Simulation summary

| Formula | Case | Method | Remark | Result |
|---|---|---|---|---|
| N vacancy with added O near the Al2O3/Al0.25Ga0.75N(0001) interface | 1.5 Å inside Al0.25Ga0.75N from interface 1, Al2O3/Al0.25Ga0.75N on the (0001) Ga face | HSE06 | one site in one model | net spin moment, q = +1 0.00 μB; nearest-neighbor distance of the O atom, to Al, charge state +1 1.928 Å; IAO atomic charge of O for the defect in charge state +1 -0.73 e |
| Ge dangling bond backed by Si_2Ge, with added Cl, in the interface region of SiO2 on a strain-relaxed Si0.25Ge0.75(001) substrate | within Si0.25Ge0.75, 1.4 Å from interface no. 1 | HSE06 | one site in one model | net spin moment, q = 0 0.00 μB; nearest-neighbor distance of the Cl atom, to Ge, charge state 0 2.197 Å; IAO atomic charge of Cl for the defect in charge state 0 -0.29 e |